[DFT-PBE] Al3Ta3N8 (space group R-3m), C substituting for N (next to 3 Al and 1 Ta), 1 in 16: lattice constant a = 6.028 Å, lattice constant c = 14.88 Å, mean distance from the doped site to its 4 nearest neighbours = 2.112 Å, change in volume per atom = 0.919 %